Crystal; Symmetry; Case; Functional; Result
Ag7Pt; Fm-3m; neutral missing Pt atom (VPt), calculated in a cell of 32 atoms; HSE06; density of states within about 0.4 eV of the Fermi level 0.231 states/eV per atom
Pd2Nb2SiGe; Pmn2_1; -; PBEsol; "density of states within about 0.4 eV of the Fermi level 0.588 states/eV per atom; energy of mixing from NbPdSi and NbPdGe in the Pnma structure 1.230 meV/atom"
Ta2NbW3; Cmmm; neutral Ta-on-Nb antisite, 36-atom cell; HSE06; density of states within about 0.4 eV of the Fermi level 0.633 states/eV per atom
A15 IrTi3; -; Cu dopant on a Ti site (CuTi), substituted fraction x = 1/24; r2SCAN+SOC; density of states within about 0.4 eV of the Fermi level 1.143 states/eV per atom
antiperovskite La3InO; Pm-3m; -; PBEsol; density of states within about 0.4 eV of the Fermi level 0.693 states/eV per atom
rock-salt zirconium monocarbide; Fm-3m; Ge dopant on a C site (GeC), substituted fraction x = 1/16; r2SCAN+SOC; density of states within about 0.4 eV of the Fermi level 0.148 states/eV per atom
AlV4Se8; F-43m; -; TASK; "density of states within about 0.4 eV of the Fermi level 0.356 states/eV per atom; spin polarisation near the Fermi level 97.62 %; largest spin moment on one atom 2.059 μB"
Sc2CoPt3Si4; P-4m2; -; HISS; density of states within about 0.4 eV of the Fermi level 0.296 states/eV per atom
SnAuSb; R3; -; r2SCAN+SOC; density of states within about 0.4 eV of the Fermi level 0.433 states/eV per atom
palladium phosphide sulfide (PdPS); P2_13; neutral missing S atom (VS), calculated in a cell of 24 atoms; SOGGA11; density of states within about 0.4 eV of the Fermi level 0.456 states/eV per atom
Pt2Ca; P6_3/mmc; neutral B at an interstitial site (B_{i}), calculated in a cell of 36 atoms; PBEsol; density of states within about 0.4 eV of the Fermi level 0.534 states/eV per atom
IrSc2; Fd-3m; -; TM; density of states within about 0.4 eV of the Fermi level 0.802 states/eV per atom